Computed values

Within r²SCAN, Pb3Ti2SnO9 [Cm] (-3% uniaxial deformation along [001]) is found to have a longest distance from Sn to its first shell of neighbours of 2.130 Å and a mean transverse strain of 0.689 %.
Cu5Sn [Cmmm] (at 8 GPa) was studied in r²SCAN, where its longest distance from Sn to its first shell of neighbours equals 2.657 Å and its change in volume equals -5.006 %.